HfZr2TaN4 in P2/m, no. 10 by DFT-r2SCAN -> 5d orbital population per Hf atom (occupied states) 2.3, Hf 5d-band center vs. E_F (occupied states) -5.02 eV, 4d orbital population per Zr atom (occupied states) 2.5, Zr 4d-band center vs. E_F (occupied states) -4.30 eV, 5d orbital population per Ta atom (occupied states) 3.3, Ta 5d-band center vs. E_F (occupied states) -4.50 eV
CsAg2P2Se6 in P-1 by r2SCAN+rVV10 -> 5p orbital population per Cs atom (occupied states) 6.0, Cs 5p-band center vs. E_F (occupied states) -8.16 eV, 4d orbital population per Ag atom (occupied states) 9.8, Ag 4d-band center vs. E_F (occupied states) -3.81 eV, 3p orbital population per P atom (occupied states) 3.0, 4p orbital population per Se atom (occupied states) 4.5
Au4Bi in Imma by DFT-r2SCAN -> 5d orbital population per Au atom (occupied states) 9.7, Au 5d-band center vs. E_F (occupied states) -4.27 eV, 6s orbital population per Bi atom (occupied states) 2.0, Bi 6s-band center vs. E_F (occupied states) -11.02 eV, 6p orbital population per Bi atom (occupied states) 3.2, Bi 6p-band center vs. E_F (occupied states) -3.93 eV
NbVCo2Si2 in Pm by DFT-r2SCAN -> 3p orbital population per Si atom (occupied states) 3.1, occupied Si 3p band center relative to the valence band maximum -2.93 eV
MgCo4Sn6 in I-42m, no. 121 by DFT-r2SCAN -> 3d orbital population per Co atom (occupied states) 8.1, Co 3d-band center vs. E_F (occupied states) -1.79 eV, 5s orbital population per Sn atom (occupied states) 1.5, Sn 5s-band center vs. E_F (occupied states) -7.85 eV, 5p orbital population per Sn atom (occupied states) 2.8, Sn 5p-band center vs. E_F (occupied states) -3.83 eV
GaTi5S8 in Cm by DFT-r2SCAN -> 4s orbital population per Ga atom (occupied states) 1.8, Ga 4s-band center vs. E_F (occupied states) -4.62 eV, 4p orbital population per Ga atom (occupied states) 1.0, 3d orbital population per Ti atom (occupied states) 2.8, Ti 3d-band center vs. E_F (occupied states) -3.10 eV, 3p orbital population per S atom (occupied states) 4.6
RbAgZrBr6 in P-31c by r2SCAN+rVV10 -> 4p orbital population per Rb atom (occupied states) 6.0, occupied Rb 4p band center relative to the valence band maximum -9.83 eV, 4d orbital population per Ag atom (occupied states) 9.9, occupied Ag 4d band center relative to the valence band maximum -1.79 eV, 4d orbital population per Zr atom (occupied states) 2.4, 4p orbital population per Br atom (occupied states) 5.4
ScMgZn in P-62m, no. 189 by DFT-r2SCAN -> 3d orbital population per Sc atom (occupied states) 2.1, Sc 3d-band center vs. E_F (occupied states) -1.18 eV, 3d orbital population per Zn atom (occupied states) 10, Zn 3d-band center vs. E_F (occupied states) -7.22 eV
MgCuAu6 in P4/mmm, no. 123 by DFT-r2SCAN -> 3d orbital population per Cu atom (occupied states) 9.8, Cu 3d-band center vs. E_F (occupied states) -2.30 eV, 5d orbital population per Au atom (occupied states) 9.8, Au 5d-band center vs. E_F (occupied states) -4.79 eV
Ti2IrPt in P4/mmm by DFT-r2SCAN -> 3d orbital population per Ti atom (occupied states) 2.8, Ti 3d-band center vs. E_F (occupied states) -2.35 eV, 5d orbital population per Ir atom (occupied states) 7.9, Ir 5d-band center vs. E_F (occupied states) -3.50 eV, 5d orbital population per Pt atom (occupied states) 8.9, Pt 5d-band center vs. E_F (occupied states) -4.08 eV
Sr2Ir(OH)8 in P21/c, no. 14 by DFT-r2SCAN -> 5d orbital population per Ir atom (occupied states) 6.7, occupied Ir 5d band center relative to the valence band maximum -3.00 eV, 2p orbital population per O atom (occupied states) 5.1, occupied O 2p band center relative to the valence band maximum -4.11 eV, 1s orbital population per H atom (occupied states) 0.3, occupied H 1s band center relative to the valence band maximum -6.91 eV
MgAg5 in C2/m, no. 12 by DFT-r2SCAN -> 4d orbital population per Ag atom (occupied states) 9.9, Ag 4d-band center vs. E_F (occupied states) -4.95 eV